rev-vdW-DF2 run on monoclinic ordered In0.5Al0.5Cl3 (space group C2, monoclinic), +0.5% strain applied along the [100] axis finished: 50th-percentile optical transition energy = 8.889 eV, E_strain = 0.020 meV atom⁻¹, uniaxial normal stress (compression negative) = 0.219 GPa
r²SCAN run on KAsN2 (space group Fd-3m) finished: 50th-percentile optical transition energy = 7.856 eV